First-principles data

Crystal; Symmetry; System; Theory; Remark; ∫(ρ↑ − ρ↓) dV over the atom's Voronoi cell [electrons]
elemental silicon; -; (B(Si)–Mn(i)) defect complex, charge 0, spin 2, about Cs symmetry, nucleus: Si with 1 B at 2.08 Å and 3 Si at 2.39 Å, 4.32 Å from the atom with the most spin; r²SCAN on HSE06 geometries; -; 0.009
4H-carborundum; -; point defect W(i), 4H polytype, charge +3, spin 1/2, about Cs symmetry, nucleus: Si with 4 C at 1.77 to 2.04 Å and 1 W at 2.33 Å, 2.33 Å from the atom with the most spin, mean of 2 alike; DD-PBE0 on HSE06 geometries; -; 0.033
polar orthorhombic hafnium(IV) oxide; Pca2_1, #29; (v(Hf)–v(O)) defect complex, charge -3, spin 1/2, on the O site with 3 Hf at a mean 2.10 Å, about C1 symmetry, nucleus: Hf with 6 O at 2.01 to 2.24 Å, 3.5 Å from the atom with the most spin; PBEsol on HSE06 geometries; the electron may be partly the host's own; 0.240
quartz (silicon(IV) oxide); P3_221, #154; point defect C(Si), charge +1, spin 1/2, about C1 symmetry, nucleus: Si with 4 O at 1.60 to 1.66 Å, 1.66 Å from the atom with the most spin; PBEsol on HSE06 geometries; -; -0.006
β-trisilicon tetranitride; -; (C(N)–C(Si)) defect complex, charge +2, spin 1/2, on the N site with 3 Si at a mean 1.73 Å, about Cs symmetry, nucleus: Si with 3 N at 1.73 to 1.77 Å and 1 C at 1.95 Å, 1.95 Å from the atom with the most spin; r²SCAN on HSE06 geometries; -; -0.016